Calculated properties

With HSE06+D3(BJ), we obtain for NbSn2Se2S4 (space group C2/m) (-1.5% biaxial strain in the (001) plane) a calculated band gap of 0.00 eV.
With SCAN+rVV10, we obtain for WFe3Si2 (space group P4/mmm) (at 12 GPa) a calculated band gap of 0.00 eV.
Calculations on Ni4Nb2TaHfSi8 (space group I4mm, No. 107) (ISPIN = 1) with DFT-HSE06 yield a calculated band gap of 0.00 eV.
With DFT-HSE06, we obtain for Al2Bi2BaO7 (space group R32, No. 155) a calculated band gap of 4.64 eV.
Calculations on TiSOCl6 (space group P-1) (at 3 GPa) with HSE06+D3(BJ) yield a calculated band gap of 3.44 eV.
With MS-PBEl, we obtain for Ni2PtRu3 (space group P3m1, No. 156) a calculated band gap of 0.00 eV.
Calculations on Zn5CdSSe5 (space group P3m1, No. 156) (-2.4% uniaxial deformation along [11-20], cell otherwise fixed) with r2SCAN0 yield a calculated band gap of 3.30 eV.
Calculations on Sn3ZrS7Se (space group R3m, No. 160) with DFT-HSE06 yield a calculated band gap of 1.43 eV.